Computed values

monoclinic HfMo2O8 [C2/c] by G₀W₀@r2SCAN => theoretical excess of the least direct gap over the band gap by G0W0, before the exciton 0.08 eV
Rb2MoSe4 [Pnma] by G₀W₀@r2SCAN => theoretical excess of the least direct gap over the band gap by G0W0, before the exciton 0.00 eV
Bi2GeO5 [Cmc21] by G₀W₀@r2SCAN => theoretical excess of the least direct gap over the band gap by G0W0, before the exciton 0.00 eV
orthorhombic BiSbSe3 [Pnma] by G₀W₀@r2SCAN => theoretical excess of the least direct gap over the band gap by G0W0, before the exciton 0.07 eV
Ga2MoO6 [Pbcn] by G₀W₀@r2SCAN => theoretical excess of the least direct gap over the band gap by G0W0, before the exciton 0.00 eV
Ga(NO2)(NO3)4 [C2] by G₀W₀@r2SCAN => theoretical excess of the least direct gap over the band gap by G0W0, before the exciton 0.00 eV
MgZrO3 [R-3] by G₀W₀@r2SCAN => theoretical excess of the least direct gap over the band gap by G0W0, before the exciton 0.01 eV
NaInSi2O6 [C2/c] by G₀W₀@r2SCAN => theoretical excess of the least direct gap over the band gap by G0W0, before the exciton 0.14 eV
SrCeO3 [R-3] by G₀W₀@r2SCAN => theoretical excess of the least direct gap over the band gap by G0W0, before the exciton 0.03 eV
NdNb2O6F [Imma] by G₀W₀@r2SCAN (remark: 4f levels left out) => theoretical excess of the least direct gap over the band gap by G0W0, before the exciton 0.23 eV
Sc3GaO6 [R-3] by G₀W₀@r2SCAN => theoretical excess of the least direct gap over the band gap by G0W0, before the exciton 0.08 eV
clinopyroxene CaZnGe2O6 by G₀W₀@r2SCAN => theoretical excess of the least direct gap over the band gap by G0W0, before the exciton 0.18 eV
AgSbTeO2F6 [P21/c] by G₀W₀@r2SCAN => theoretical excess of the least direct gap over the band gap by G0W0, before the exciton 0.00 eV
HgCd3S4 [P-43m] by G₀W₀@r2SCAN => theoretical excess of the least direct gap over the band gap by G0W0, before the exciton 0.00 eV
ordered SrSe0.5S0.5 [R-3m] by G₀W₀@r2SCAN => theoretical excess of the least direct gap over the band gap by G0W0, before the exciton 0.55 eV
Ba3Si6O9N4 [P3] by G₀W₀@r2SCAN => theoretical excess of the least direct gap over the band gap by G0W0, before the exciton 0.30 eV
Lu2O2(O2) [C2/m] by G₀W₀@r2SCAN => theoretical excess of the least direct gap over the band gap by G0W0, before the exciton 0.10 eV
SiS2 [P21/c] by G₀W₀@r2SCAN => theoretical excess of the least direct gap over the band gap by G0W0, before the exciton 0.22 eV
SrAlTaO5 [C2/c] by G₀W₀@r2SCAN => theoretical excess of the least direct gap over the band gap by G0W0, before the exciton 0.14 eV
Ca2Sn3O8 [C2/m] by G₀W₀@r2SCAN => theoretical excess of the least direct gap over the band gap by G0W0, before the exciton 0.30 eV
Ba2PdH4 [Pnma] by G₀W₀@r2SCAN => theoretical excess of the least direct gap over the band gap by G0W0, before the exciton 0.08 eV
beta-Sr2SiO4 [P21/c] by G₀W₀@r2SCAN => theoretical excess of the least direct gap over the band gap by G0W0, before the exciton 0.03 eV
AgMg2GaTe4 [I-42m] by G₀W₀@r2SCAN => theoretical excess of the least direct gap over the band gap by G0W0, before the exciton 0.00 eV
Au(SO2)(AsF6) [P21/c] by G₀W₀@r2SCAN => theoretical excess of the least direct gap over the band gap by G0W0, before the exciton 0.02 eV
α-LiFeO2-type LiInO2 by G₀W₀@r2SCAN => theoretical excess of the least direct gap over the band gap by G0W0, before the exciton 0.65 eV
In2Ge2O7 [Fd-3m] by G₀W₀@r2SCAN => theoretical excess of the least direct gap over the band gap by G0W0, before the exciton 0.10 eV
ZrGe2O6 [C2/c] by G₀W₀@r2SCAN => theoretical excess of the least direct gap over the band gap by G0W0, before the exciton 0.00 eV